Computed values

MoF2Cl2⁺ formation from gas-phase MoF3Cl2 (e⁻ + MoF3Cl2 → MoF2Cl2⁺ + F + 2e⁻) by ωB97M-V//ωB97X-D3(BJ) (remark: not checked against measurements) -> thermodynamic threshold (T = 0 K) 12.78 eV
one Co atom on free-standing pristine monolayer GaS by rev-vdW-DF2 on r2SCAN+rVV10 geometries (remark: not checked against measurements; a trap on the path costs more to leave) -> trans-sheet penetration energy barrier measured from the as-landed position 0.34 eV